| Formula | Symmetry | System | Theory | Result |
|---|---|---|---|---|
| NaPO3NH3 | P63 | at 300 K | r²SCAN | frequency below which heat is carried in 100 nm grains (50%) 93 cm-1; frequency below which heat is carried in 100 nm grains (90%) 173 cm-1 |
| calcium silver oxide (CaAg2O4) | I4_1/a, tetragonal | at 300 K | r²SCAN | lattice thermal conductivity (a) 11 W/(m K); lattice thermal conductivity (b) 11 W/(m K); lattice thermal conductivity (c) 12 W/(m K) |